compound; symmetry; method; result
CuPS3; C2/m; r2SCAN+rVV10; "saturation magnetization 0.11 T; Fermi-level spin polarization -41 %"
Pd2Sr8N; C2/m; r2SCAN+rVV10; "saturation magnetization 0.025 T; Fermi-level spin polarization 8 %"
PtCoSr3O6; C2/c; r2SCAN+U; saturation magnetization 0.23 T
OsRb3Cs2O6; C2/m; r2SCAN; saturation magnetization 0.047 T
Fr2LiMn3F12; R-3; r2SCAN+U; saturation magnetization 0.50 T
PaMnF6; R-3; r2SCAN+U; saturation magnetization 0.46 T
Fe7Ir; I4/mmm; r2SCAN; "saturation magnetization 2.39 T; Fermi-level spin polarization -58 %"
CuCeS2; P2_1/c; r2SCAN; saturation magnetization 0.14 T